N12-SX run on KBaHgSb [P-43m] finished: median energy of optical excitations = 2.351 eV
PBEsol run on SrCu2GeS4 [I-42m], on the lattice of CaCu2GeS4 finished: median energy of optical excitations = 4.540 eV
r2SCAN run on CuNbO₃ [P2₁/c], biaxial ε_∥ = +1%, (001) plane finished: median energy of optical excitations = 3.264 eV, strain energy per atom = 1.509 meV atom⁻¹, average in-plane stress (tensile positive) = 2.158 GPa
r2SCAN run on Cs₂SnH₅F [I4mm] finished: median energy of optical excitations = 8.430 eV
HSE06+BSE run on KCN [Cc], at a pressure of 1 GPa finished: median energy of optical excitations = 9.761 eV
r2SCAN run on CaAgSb [Pnma], biaxial ε_∥ = +1.5%, (001) plane finished: median energy of optical excitations = 2.894 eV, strain energy per atom = 2.725 meV atom⁻¹, average in-plane stress (tensile positive) = 1.147 GPa
HSE06+BSE run on Sr₂SnBr₈ [C2/m] finished: median energy of optical excitations = 6.532 eV
r2SCAN run on Fr₂KGaCl₆ [Fm-3m] finished: median energy of optical excitations = 10.47 eV